We ran r²SCAN+rVV10//rev-vdW-DF2 on the reaction CH2CCH2* → CH2CCH* + H* on Ru(0001) (remark: the same calculation in rev-vdW-DF2 missed its lab check) and found that its activation barrier from the adsorbed reactant is 0.44 eV and its energy of the transition state relative to the gas-phase reactant is -2.45 eV. When *MoO₂Cl₂ → *MoO₂Cl + *Cl on Mo(110) predosed with hydrogen to 10.7 atoms nm⁻² (periodic surface cell of 1.12 square nanometres) is calculated with RPBE//rev-vdW-DF2 (remark: the layer rearranges into a higher form than its reference, and a lower one may exist; it may split as it lands), the activation barrier from the adsorbed reactant is 0.22 eV. When the decomposition of surface-bound COH to surface-bound CO and hydrogen adatom on Rh(211) is calculated with r²SCAN+rVV10//rev-vdW-DF2 (remark: the same calculation in rev-vdW-DF2 missed its lab check; the slab's lower magnetic state isn't used), the activation barrier from the adsorbed reactant is 0.35 eV.